Simulation summary

## Ta transport along the (20-21)/[1-210] symmetric tilt grain boundary in hexagonal close-packed Ru
RPBE results
remark: the same calculation in r2SCAN missed its lab check
migration energy of the substitutional tantalum–ruthenium vacancy complex along [1-210]: 1.90 eV
migration energy of the substitutional tantalum–ruthenium vacancy complex along [10-1-4]: 2.99 eV